First-principles data

formula	space group	case	method	remark	surface energy [J m⁻²]
BiSnCuTe3(010)	P21/m	film thickness 4.2 Å	DFT-LDA	doubtful: it includes the strain energy of another functional's geometry	0.31
Pd5PtGeSi2(010)	Amm2	film thickness 16.7 Å	r2SCAN meta-GGA	-	1.52
SnPd6Te2(100)	I4mm	film thickness 4.0 Å	HSE12s	doubtful: it includes the strain energy of another functional's geometry	0.86
PtNb4(100)	Fmmm	film thickness 3.4 Å	WC	doubtful: it includes the strain energy of another functional's geometry	2.75